First-principles data

r²SCAN run on SrMgAg2Zn2 in P-3m1 finished: partial DOS of Sr 4d states at E_F per eV and Sr atom = 0.59, partial DOS of Ag 4d states at E_F per eV and Ag atom = 0.030, partial DOS of Zn 3d states at E_F per eV and Zn atom = 0.004
r²SCAN+rVV10 run on Ra2HfSe2S2 in I4/mmm finished: computed direct band gap = 1.05 eV, computed band-gap energy (incl. SOC) = 0.91 eV
HSE run on C10H4S4 in C2221 finished: computed direct band gap = 3.99 eV, computed band-gap energy (incl. SOC) = 3.99 eV
r²SCAN+U shifted to the HSE06 gap run on LiAc3Cr2O9 in No. 5 finished: 589 nm refractive index for polarization 42° off the c-axis = 2.31, refractive index along the b axis at 589 nm = 2.31, real part of the refractive index at 589 nm with the electric field 43° off the a axis = 2.57
r²SCAN run on Rh2AgSi in P4/mmm finished: V/N = 14.1 Å^3/atom
r²SCAN run on CuZn3W4O16 in No. 3 finished: saturation magnetisation μ_0M_s = 0.044 T
r²SCAN+rVV10 run on C14H8Mn2MoN12 in P-1 finished: m_e* = 3.30 m_e
r²SCAN run on SrIrTeO6 in No. 149 finished: bulk modulus B_0 = 105 GPa
r²SCAN run on Mn3IrGe in P213 finished: C11 = 214 GPa, C12 = 97.3 GPa, C44 = 70.0 GPa
r²SCAN+U shifted to the HSE06 gap run on VPO4·2H2O in No. 14 finished: long-wavelength index of refraction = 1.65, high-frequency dielectric constant = 2.72, real part of the complex refractive index at 589 nm = 1.67, birefringence in the long-wavelength limit = 0.017, Δn at 589 nm = 0.020, Abbe number = 35
r²SCAN+rVV10 run on Na2CaHgSb2 in Pmc21 finished: electron effective mass along the a axis = 0.080 m_e, m_e*[001] = 0.11 m_e, electron m* (∥ b) = 0.24 m_e
r²SCAN run on Tb(SeO3)Cl in No. 62 finished: number of electrons in occupied 5d states per Tb atom = 1.2, occupied Tb 5d band center relative to the valence band maximum = -2.65 eV, number of electrons in occupied 4p states per Se atom = 2.1, occupied Se 4p band center relative to the valence band maximum = -4.53 eV, number of electrons in occupied 3p states per Cl atom = 5.5, occupied Cl 3p band center relative to the valence band maximum = -1.13 eV